First-principles data

According to HSE06 on r²SCAN geometries, a Zn atom (bonded to 4 O; 3.51 Å from the defect) at an O vacancy (charge +2; the missing O was bonded to 1 In and 3 Zn; nearest metals Zn at 2.0 Å, Zn at 2.2 Å, Zn at 2.5 Å, In at 2.6 Å and In at 3.3 Å) in amorphous indium zinc oxide with an atomic In:Zn ratio of 1:5 (remark: such values missed their lab check; a learned potential made the glass) has a ⁶⁷Zn NQCC (C_Q) of 36.2 MHz.
According to LAK on r²SCAN geometries, a Zn atom (bonded to 4 O at 1.93 to 2.07 Å) in amorphous indium zinc oxide with an atomic In:Zn ratio of 2:1 (quenched structure 3, no defects) (remark: such values missed their lab check; a learned potential made the glass) has a ⁶⁷Zn NQCC (C_Q) of 26.9 MHz.
At the LAK on r²SCAN geometries level, a Zn atom (bonded to 4 O at 1.95 to 2.03 Å) in amorphous gallium zinc oxide with an atomic Ga:Zn ratio of 1:5 (quenched structure 5, no defects) (remark: such values missed their lab check; a learned potential made the glass) shows a ⁶⁷Zn NQCC (C_Q) of 32.4 MHz.
According to LAK on r²SCAN geometries, a Zn atom (bonded to 4 O; to 5 O without the defect; 2.01 Å from the defect) at an O vacancy with one H 2.4 Å away (charge -1; as H on metal; the missing O was bonded to 1 In and 3 Zn; the metals nearest to the vacant site are In at 1.7 Å, Zn at 1.8 Å, Zn at 2.0 Å, Zn at 2.3 Å and In at 3.3 Å) in amorphous In-Zn oxide (In:Zn = 1:3) (remark: such values missed their lab check; a learned potential made the glass; it may ionize in a larger cell; metals trap two of the electrons, and in HSE06 such forms are almost never as stable as charge +1) has a ⁶⁷Zn NQCC (C_Q) of -18.4 MHz.